Crystal; System; Theory; Shortest Cl-In bond length between adsorbate and surface [Å]
atomic Cl adsorbed on bare bixbyite In2O3(111); coverage 0.56 per nm²; r2SCAN+rVV10; 2.64